1. chlorinated monoclinic HfO2(-111), with 9.2 Cl per nm², ligand transfer Cl* + Sn(acac)2 → acac* + SnCl(acac), which hands acac to a top Hf atom (originally bonded to 4 O and 3 Cl), 1.31 nm² cell: RPBE//r2SCAN+rVV10 (remark: r2SCAN+rVV10 missed its lab check on barriers; a far lower form of the product probably exists; a lower path may exist; includes the strain of a crowded layer; the saddle may be that of another motion) reverse activation energy from the adsorbed products 2.25 eV
2. bare Cu(111) slab, tricarbonyl(trimethylenemethane)ruthenium adsorbed on a full inhibitor layer of methanethiol (bound by MeSH → CH3S* + ½ H2; 6.1 per nm²), less one molecule per cell,, surface cell area 1.48 nm²: optB88-vdW//r2SCAN+rVV10 (remark: not checked against measurements) adsorption energy for molecular (undissociated) adsorption, negative if favorable -0.93 eV